Calculated properties

orthorhombic In4AsSb3 [Amm2]; PBE; average volume per atom: 34.8 Å3/atom
trigonal TiSnS3Se [P3m1], neutral Se-on-Ti antisite, 24-atom cell; HSE06; calculated max. energy gap near E_F: 0.933 eV; calculated highest occupied to lowest unoccupied eigenvalue gap: 0.933 eV
rhombohedral zinc(II) oxide [R3m], In substituting for Zn (site 4 of 5), 20% In; PBEsol; cell parameter a: 3.280 Å; c-axis lattice parameter: 40.73 Å; doped-site bond distance d_avg, averaged over the 4 nearest neighbours: 2.168 Å; relative change in mean atomic volume: 7.487 %
CaZrO3 [P3m1], neutral Zr vacancy, under +2% of biaxial strain in the (0001) plane (on the ordered crystal's own axes), 30-atom cell, from the pure elements; MACE-MPA-0 (machine-learned potential); formation energy E_f: 10.96 eV
(11-20) rhombohedral In2CS surface [R3m], 3.8 Å film; PBEsol; surface energy γ: 0.73 J/m^2
(100) orthorhombic PdNiGe2 surface [Pmn21], 7.1 Å film; PBE; E_vac − E_F: 4.49 eV
hexagonal HfNi3 [P63/mmc]; PBE; average volume per atom: 12.9 Å3/atom
monoclinic MgCd3Zn4O8 [Cm], neutral Zn vacancy defect (site 3 of 3), 32-atom cell, from the pure elements; r²SCAN+rVV10 (remark: doubtful: it includes the strain energy of another functional's geometry); formation energy E_f: 6.33 eV
(10-10) trigonal LiMg2 surface [P-3m1], 8.2 Å film; PET-OMAD-S (machine-learned potential); surface energy γ: 0.60 J/m^2
trigonal Sn2S3Se [P3m1], N substituting for S (site 1 of 3), 1 in 12; r²SCAN+rVV10; calculated highest occupied to lowest unoccupied eigenvalue gap: 0.335 eV
(11-20) trigonal CdZn3O4 surface [P3m1], 6.6 Å film; LDA; IP: 6.33 eV
cubic CdZnGa4O8 [F-43m], Ni substituting for Ga, 1 in 8; r²SCAN (remark: doubtful: it includes the strain energy of another functional's geometry); ΔE_sub: 2.83 eV
hexagonal Re2C [P63/mmc]; r²SCAN; average volume per atom: 11.5 Å3/atom
trigonal Co3Ni2Cu [P-3m1]; EAM (force field); bulk modulus B_0: 166 GPa
W2MoSi6 [C222], (001) surface, 19.8 Å film; vdW-DF-C09; E_vac − E_F: 4.21 eV
α-Ga4GeO8, neutral Ge-on-Ga antisite (4-fold site), 26-atom cell; PBE; calculated max. energy gap near E_F: 1.819 eV; calculated highest occupied to lowest unoccupied eigenvalue gap: 0.000 eV
MgCd5S3Se3 [Pm], neutral Se interstitial, 24-atom cell, from the pure elements; PBEsol; formation energy E_f: 1.68 eV
(100) orthorhombic SrCu2O3 surface [Pmmn], 8.0 Å film; PBE; mean nearest-neighbour distance: 1.990 Å; extent of the slab's atomic coordinates along the surface normal: 6.226 Å; smallest interatomic separation: 1.869 Å
cubic cadmium metal [Fm-3m]; PBE+SOC (remark: doubtful); average electron speed at the Fermi level: 13.45 10⁵ m/s
defect chalcopyrite zinc indium telluride; r²SCAN+D3(BJ) (remark: doubtful: it includes the strain energy of another functional's geometry); heat of formation: -0.47 eV per atom
cubic TiNb3Li4 [Im-3m]; PBE (remark: doubtful: it includes the strain energy of another functional's geometry); enthalpy of mixing ΔH_mix from the Pm-3m end members NbLi and TiLi: -13.39 meV atom⁻¹
monoclinic MgPb4SnS6 [P2/m]; LDA; heat of formation: -0.82 eV per atom
fluorite-type nickel disilicide, Ge substituting for Si, 1 in 16; rSCAN; electronic density of states near the Fermi level (within about 0.4 eV): 0.272 states/eV per atom
(100) tetragonal potassium aluminum tetrafluoride surface [I-4m2], 11.0 Å film; PBE; mean nearest-neighbour distance: 1.877 Å; extent of the slab's atomic coordinates along the surface normal: 10.19 Å; smallest interatomic separation: 1.681 Å
tetragonal BZO [P4/mmm], neutral Ba vacancy defect, under +1.5% of biaxial strain in the (001) plane, 30-atom cell, from the pure elements; AM05 (remark: doubtful: it includes the strain energy of another functional's geometry); formation energy E_f: 8.50 eV
hexagonal In2SeS [P63mc], 2D form, 2 layers; HSE06@PBE (remark: doubtful); E_vac − E_CBM: 4.27 eV
monoclinic SnGe2O6 [C2]; PBE+D3(BJ); calculated energy band gap: 2.55 eV
orthorhombic KAuS [Cmcm], neutral Au self-interstitial, 24-atom cell, from the pure elements; PET-OMat-S+D3(BJ) (machine-learned potential); formation energy E_f: 1.73 eV
Fe9Co7 [Pm-3m]; r²SCAN; electronic density of states near the Fermi level (within about 0.4 eV): 0.307 states/eV per atom; spin polarization ratio near the Fermi energy: -17.07 %; largest atomic spin magnetic moment: 2.979 μB
rhombohedral Si9C [R3m], neutral Si vacancy defect (site 3 of 9), 40-atom cell; PBEsol; electronic density of states near the Fermi level (within about 0.4 eV): 0.147 states/eV per atom
monoclinic GeSi3O8 [C2/m], Ga substituting for Si (site 2 of 2), 1 in 9; LDA; cell parameter a: 8.500 Å; lattice parameter b: 5.487 Å; c-axis lattice parameter: 4.249 Å; doped-site bond distance d_avg, averaged over the 6 nearest neighbours: 1.911 Å; relative change in mean atomic volume: 2.278 %
(11-20) rhombohedral TiNbC2 surface [R-3m], 9.3 Å film; LDA (remark: doubtful: it includes the strain energy of another functional's geometry); surface energy γ: 3.85 J/m^2